Calculated properties

tetragonal Mg₂SnSiP₄ in I4̄, No. 82 by r²SCAN → axial strain εa (%) at a volume strain of 1% 0.30, Δc/c (%) per 1% ΔV/V 0.40
kotulskite (PdTe) in P63/mmc by r²SCAN → axial strain εa (%) at a volume strain of 1% 0.31, Δc/c (%) per 1% ΔV/V 0.38
orthorhombic Mn₃AlB₄ in Pmmm, No. 47 by r²SCAN → axial strain εa (%) at a volume strain of 1% 0.64, relative change in lattice constant b (%) for a volume expansion of 1% 0.19, Δc/c (%) per 1% ΔV/V 0.17
LTT La₂NiO₄ by r²SCAN+U → axial strain εa (%) at a volume strain of 1% 0.41, Δc/c (%) per 1% ΔV/V 0.19
BaSe2O5 in P21/c by r²SCAN → axial strain εa (%) at a volume strain of 1% 0.25, relative change in lattice constant b (%) for a volume expansion of 1% 0.44, Δc/c (%) per 1% ΔV/V 0.31
Sc2CO in R-3m by r²SCAN → axial strain εa (%) at a volume strain of 1% 0.33, Δc/c (%) per 1% ΔV/V 0.35
tetragonal AgZn₂AlSe₄ in I4̄2m, No. 121 by r²SCAN → axial strain εa (%) at a volume strain of 1% 0.33, Δc/c (%) per 1% ΔV/V 0.34
hexagonal NbMnGe in P6̄2m, No. 189 by r²SCAN → axial strain εa (%) at a volume strain of 1% 0.34, Δc/c (%) per 1% ΔV/V 0.33
rhombohedral Bi₂Te₃ by r²SCAN+rVV10 → axial strain εa (%) at a volume strain of 1% 0.17, Δc/c (%) per 1% ΔV/V 0.65
Mg3NiO4 in Cmmm by r²SCAN+U → axial strain εa (%) at a volume strain of 1% 0.34, relative change in lattice constant b (%) for a volume expansion of 1% 0.33, Δc/c (%) per 1% ΔV/V 0.33
hexagonal CaZn₅ in P6/mmm, No. 191 by r²SCAN → axial strain εa (%) at a volume strain of 1% 0.38, Δc/c (%) per 1% ΔV/V 0.25
orthorhombic Y₅Si₄ in Pnma, No. 62 by r²SCAN → axial strain εa (%) at a volume strain of 1% 0.42, relative change in lattice constant b (%) for a volume expansion of 1% 0.33, Δc/c (%) per 1% ΔV/V 0.26